DFT results

r2SCAN gives BaAl2S4 [I422] a VRH shear modulus G of 21.68 GPa, an isotropic Young's modulus in the Voigt–Reuss–Hill (VRH) scheme of 54.26 GPa, a C11 of 58.00 GPa, a C12 of 19.44 GPa and a C13 of 18.49 GPa.

PET-OMat-S+D3(BJ) (machine-learned potential) predicts that Cd4Se2STe [Pm, No. 6] has a VRH shear modulus G of 12.85 GPa, an isotropic Young's modulus in the Voigt–Reuss–Hill (VRH) scheme of 35.42 GPa, a maximum zone-centre vibrational frequency of the computational cell of 256.4 cm^-1, an energy relative to the composition-weighted average of Cd4Se3Te and Cd4S3Te in their Pm forms of 4.763 meV atom⁻¹, a VRH Poisson's ratio of 0.378 and a polycrystalline longitudinal sound velocity of 3.466 km s⁻¹.

PET-OMat-S (machine-learned potential) predicts that Hf4Ta2Nb2SiGe3 [C2, No. 5] has a VRH shear modulus G of 71.89 GPa, an isotropic Young's modulus in the Voigt–Reuss–Hill (VRH) scheme of 187.1 GPa, a maximum zone-centre vibrational frequency of the computational cell of 339.5 cm^-1, an energy relative to the composition-weighted average of Hf2TaNbGe2 and Hf2TaNbSi2 in their Immm forms of 0.99 meV atom⁻¹, a VRH Poisson's ratio of 0.301 and a polycrystalline longitudinal sound velocity of 4.710 km s⁻¹.

PET-OMat-S (machine-learned potential) gives TaZrMo2P4 [Amm2, No. 38] a VRH shear modulus G of 107.0 GPa, an isotropic Young's modulus in the Voigt–Reuss–Hill (VRH) scheme of 267.1 GPa, a VRH Poisson's ratio of 0.248, a polycrystalline longitudinal sound velocity of 6.426 km s⁻¹, a polycrystalline shear wave velocity of 3.721 km s⁻¹ and a θD from elastic constants of 490.1 K.

HSEsol predicts that Al4TiO8 [C2/m] has a VRH shear modulus G of 106.5 GPa, an isotropic Young's modulus in the Voigt–Reuss–Hill (VRH) scheme of 270.2 GPa, a maximum zone-centre vibrational frequency of the computational cell of 916.0 cm^-1, a VRH Poisson's ratio of 0.269, a polycrystalline longitudinal sound velocity of 9.619 km s⁻¹ and a polycrystalline shear wave velocity of 5.411 km s⁻¹.

PET-MAD-S 1.6+D3(BJ) (machine-learned potential) gives MgBe2F6 [P-31m, No. 162] a VRH shear modulus G of 73.17 GPa, an isotropic Young's modulus in the Voigt–Reuss–Hill (VRH) scheme of 185.5 GPa, a C11 of 257.4 GPa, a C12 of 100.9 GPa, a C13 of 70.81 GPa and a C33 of 209.5 GPa.

PET-OMAD-S (machine-learned potential) predicts that TiSnTe4 [I-4, No. 82] has a VRH shear modulus G of 6.77 GPa, an isotropic Young's modulus in the Voigt–Reuss–Hill (VRH) scheme of 17.85 GPa, a C11 of 18.93 GPa, a C12 of 13.03 GPa, a C13 of 14.55 GPa and a C33 of 28.26 GPa.

PBEsol gives Ca2CN2Cl2 [C2/m, No. 12] a VRH shear modulus G of 23.65 GPa, an isotropic Young's modulus in the Voigt–Reuss–Hill (VRH) scheme of 61.91 GPa, a VRH Poisson's ratio of 0.309, a polycrystalline longitudinal sound velocity of 5.801 km s⁻¹ and a polycrystalline shear wave velocity of 3.051 km s⁻¹.

PET-OMat-S+D3(BJ) (machine-learned potential) gives NiCuC4N4 [Cmcm, No. 63] a VRH shear modulus G of 23.43 GPa, an isotropic Young's modulus in the Voigt–Reuss–Hill (VRH) scheme of 60.82 GPa and a VRH Poisson's ratio of 0.298.

PET-OMat-S (machine-learned potential) predicts that Be3Zn2Se2Te3 [R3m, No. 160] has a VRH shear modulus G of 31.82 GPa, an isotropic Young's modulus in the Voigt–Reuss–Hill (VRH) scheme of 79.95 GPa, a C11 of 99.55 GPa, a C12 of 32.41 GPa, a C13 of 28.03 GPa and a C33 of 116.7 GPa.

GFN1-xTB (tight binding) predicts that Si6SnC2Ge3 [Fmm2, No. 42] has a VRH shear modulus G of 37.56 GPa, an isotropic Young's modulus in the Voigt–Reuss–Hill (VRH) scheme of 99.16 GPa, a maximum zone-centre vibrational frequency of the computational cell of 597.5 cm^-1, an energy relative to the composition-weighted average of Si2CGe and Si2SnGe in their Fmm2 forms of -8.789 meV atom⁻¹, a VRH Poisson's ratio of 0.320 and a polycrystalline longitudinal sound velocity of 6.169 km s⁻¹.

MACE-MPA-0 (machine-learned potential) predicts that Fe3PbSb2 [P-6m2] has a VRH shear modulus G of 32.26 GPa, an isotropic Young's modulus in the Voigt–Reuss–Hill (VRH) scheme of 84.01 GPa, a C11 of 141.7 GPa, a C12 of 71.75 GPa, a C13 of 34.64 GPa and a C33 of 96.36 GPa.

rVV10 gives HfZrSnS6 [P312] a VRH shear modulus G of 19.79 GPa, an isotropic Young's modulus in the Voigt–Reuss–Hill (VRH) scheme of 50.23 GPa, a C11 of 114.0 GPa, a C12 of 33.17 GPa and a C13 of 12.81 GPa.

PET-OMat-S (machine-learned potential) predicts that Ti2Ni5Pd [I4/mmm, No. 139] has a VRH shear modulus G of 90.71 GPa, an isotropic Young's modulus in the Voigt–Reuss–Hill (VRH) scheme of 234.8 GPa, a maximum zone-centre vibrational frequency of the computational cell of 282.5 cm^-1, an energy relative to the composition-weighted average of TiNi3 and TiPd3 in their Pm-3m forms of 30.27 meV atom⁻¹, a VRH Poisson's ratio of 0.294 and a polycrystalline longitudinal sound velocity of 6.098 km s⁻¹.

PET-OMat-S (machine-learned potential) gives LiYTe2 [P-3m1, No. 164] a VRH shear modulus G of 19.88 GPa, an isotropic Young's modulus in the Voigt–Reuss–Hill (VRH) scheme of 48.71 GPa, a C11 of 65.16 GPa, a C12 of 18.52 GPa, a C13 of 11.84 GPa and a C33 of 53.34 GPa.

PET-OMat-S (machine-learned potential) gives Ca4TaNbAs6 [C2, No. 5] a VRH shear modulus G of 14.75 GPa, an isotropic Young's modulus in the Voigt–Reuss–Hill (VRH) scheme of 40.23 GPa, a VRH Poisson's ratio of 0.364, a polycrystalline longitudinal sound velocity of 4.011 km s⁻¹, a polycrystalline shear wave velocity of 1.856 km s⁻¹ and a θD from elastic constants of 203.6 K.

PET-OMat-S (machine-learned potential) gives BaRu2GeP [I4mm, No. 107] a VRH shear modulus G of 39.92 GPa, an isotropic Young's modulus in the Voigt–Reuss–Hill (VRH) scheme of 99.53 GPa, a C11 of 152.9 GPa, a C12 of 61.18 GPa, a C13 of 44.59 GPa and a C33 of 59.86 GPa.

SevenNet-l3i5 (machine-learned potential) predicts that Ta4NbN5 [P-6m2, No. 187] has a VRH shear modulus G of 195.1 GPa, an isotropic Young's modulus in the Voigt–Reuss–Hill (VRH) scheme of 489.2 GPa, a C11 of 559.0 GPa, a C12 of 234.6 GPa, a C13 of 150.3 GPa and a C33 of 810.5 GPa.

MACE-MPA-0 (machine-learned potential) gives InSb2O4Br [P4/mmm] a VRH shear modulus G of 34.88 GPa, an isotropic Young's modulus in the Voigt–Reuss–Hill (VRH) scheme of 89.69 GPa, a C11 of 172.9 GPa, a C12 of 110.9 GPa, a C13 of 26.14 GPa and a C33 of 68.43 GPa.

LDA predicts that Sn2Ge2STe3 [Pm, No. 6] has a VRH shear modulus G of 17.10 GPa, an isotropic Young's modulus in the Voigt–Reuss–Hill (VRH) scheme of 43.68 GPa, a maximum zone-centre vibrational frequency of the computational cell of 251.2 cm^-1 and a VRH Poisson's ratio of 0.278.

PET-OMAD-S (machine-learned potential) predicts that AlGeSb [P-3m1, No. 164] has a VRH shear modulus G of 26.28 GPa, an isotropic Young's modulus in the Voigt–Reuss–Hill (VRH) scheme of 66.90 GPa, a C11 of 85.32 GPa, a C12 of 29.82 GPa, a C13 of 28.09 GPa and a C33 of 100.4 GPa.

SevenNet-0 (machine-learned potential) gives TaMoW2 [Fm-3m, No. 225] a VRH shear modulus G of 32.59 GPa, an isotropic Young's modulus in the Voigt–Reuss–Hill (VRH) scheme of 93.96 GPa, a C11 of 313.8 GPa, a C12 of 244.5 GPa, a C44 of 31.28 GPa and a VRH Poisson's ratio of 0.442.

Experimentally, Ta2O5 (amorphous) has a Young's modulus of 140 GPa (film). Experimentally, Ta2O5 (phase not stated) has a shear modulus of 58 GPa (effective C44 of textured sputtered film, surface acoustic waves), a Poisson's ratio of 0.29 (film), a longitudinal speed of sound of 4.8 km/s (textured polycrystalline sputtered film) and a transverse speed of sound of 2.6 km/s (textured polycrystalline sputtered film). PBEsol predicts that tantalum(V) oxide [Cmmm, No. 65] (at 4.5 GPa) has a VRH shear modulus G of 68.86 GPa, an isotropic Young's modulus in the Voigt–Reuss–Hill (VRH) scheme of 189.2 GPa, a VRH Poisson's ratio of 0.374, a polycrystalline longitudinal sound velocity of 6.646 km s⁻¹ and a polycrystalline shear wave velocity of 2.985 km s⁻¹.

PET-OMAD-S (machine-learned potential) predicts that SrCa3Pt [Pm-3m, No. 221] has a VRH shear modulus G of 16.96 GPa, an isotropic Young's modulus in the Voigt–Reuss–Hill (VRH) scheme of 43.20 GPa, a C11 of 70.19 GPa, a C12 of 12.67 GPa, a C44 of 11.73 GPa and a VRH Poisson's ratio of 0.274.

MACE-MPA-0+D3(BJ) (machine-learned potential) predicts that AuAlS2 [R-3m, No. 166] has a VRH shear modulus G of 29.28 GPa, an isotropic Young's modulus in the Voigt–Reuss–Hill (VRH) scheme of 78.73 GPa, a C11 of 105.0 GPa, a C12 of 46.39 GPa, a C13 of 56.73 GPa and a C33 of 320.1 GPa.

EAM (force field) gives TaTiMo3 [I4mm, No. 107] a VRH shear modulus G of 92.78 GPa, an isotropic Young's modulus in the Voigt–Reuss–Hill (VRH) scheme of 242.6 GPa, a C11 of 322.3 GPa, a C12 of 158.3 GPa, a C13 of 154.7 GPa and a C33 of 306.7 GPa.

MACE-MPA-0 (machine-learned potential) gives NbAg5 [P4/mmm, No. 123] a VRH shear modulus G of 23.03 GPa, an isotropic Young's modulus in the Voigt–Reuss–Hill (VRH) scheme of 63.94 GPa, a C11 of 159.8 GPa, a C12 of 54.33 GPa, a C13 of 78.35 GPa and a C33 of 119.0 GPa.

PBEsol predicts that Cd4SSeTe2 [R3m, No. 160] has a VRH shear modulus G of 14.63 GPa, an isotropic Young's modulus in the Voigt–Reuss–Hill (VRH) scheme of 39.76 GPa, a C11 of 70.14 GPa, a C12 of 36.42 GPa, a C13 of 33.14 GPa and a C33 of 76.92 GPa.

PET-OMAD-S (machine-learned potential) gives InAl3N2As2 [P3m1] a VRH shear modulus G of 28.12 GPa, an isotropic Young's modulus in the Voigt–Reuss–Hill (VRH) scheme of 76.73 GPa, a C11 of 127.5 GPa, a C12 of 79.35 GPa, a C13 of 63.07 GPa and a C33 of 187.1 GPa.

PET-OMat-S (machine-learned potential) predicts that CuHg2GaSe4 [I-42m] has a VRH shear modulus G of 19.67 GPa, an isotropic Young's modulus in the Voigt–Reuss–Hill (VRH) scheme of 52.16 GPa, a C11 of 64.30 GPa, a C12 of 40.89 GPa, a C13 of 42.80 GPa and a C33 of 68.61 GPa.

MACE-MPA-0 (machine-learned potential) predicts that SnHfSiGeO7 [P1, No. 1] has a VRH shear modulus G of 53.91 GPa, an isotropic Young's modulus in the Voigt–Reuss–Hill (VRH) scheme of 138.0 GPa, a maximum zone-centre vibrational frequency of the computational cell of 897.1 cm^-1, a VRH Poisson's ratio of 0.280, a polycrystalline longitudinal sound velocity of 5.578 km s⁻¹ and a polycrystalline shear wave velocity of 3.084 km s⁻¹.

MACE-MPA-0 (machine-learned potential) predicts that KNaMg2As2 [P4mm, No. 99] has a VRH shear modulus G of 16.52 GPa, an isotropic Young's modulus in the Voigt–Reuss–Hill (VRH) scheme of 41.84 GPa, a C11 of 71.05 GPa, a C12 of 11.64 GPa, a C13 of 15.85 GPa and a C33 of 44.40 GPa.